Calculated properties

Q: What does RPBE give for Sb at the (10-12)[1-210] symmetric tilt grain boundary in hcp Ru (one solute atom per 0.69 nm²) (remark: the same calculation in r2SCAN missed its lab check)?
A: The segregation energy from a substitutional site in bulk Ru (negative if bound) (most stable site) is -0.38 eV.